Computed values

Crystal	Symmetry	Theory	Remark	E_f [eV per atom]
Na2InAlS4	I-4	r2SCAN+SOC	-	-1.3
IrPdNi2Ge2	P4mm	r2SCAN+rVV10	-	-0.3
PtAgZn2	Fm-3m	HSE06	-	-0.4
Be2Cd2ZnHgS6	Cm	PET-OMAD-S (machine-learned potential)	-	-0.6
Y2Rh2Cu	Immm	r2SCAN	-	-0.7
Hf2TiN	Immm	RPA@r2SCAN	doubtful: it includes the strain energy of another functional's geometry	-0.9
KTl3F4	Pm	r2SCAN	-	-2.1
HfNF	R-3m	r2SCAN	-	-2.8
RbScZnBr6	P312	HSE06	-	-1.7
Zr2Nb2CoIrSi4	C222	r2SCAN	-	-0.5
ordered Sn0.4Si0.6	R-3m	HSE06	doubtful: it includes the strain energy of another functional's geometry	0.1
HfTiNbIn	P4mm	PBEsol	-	-0.2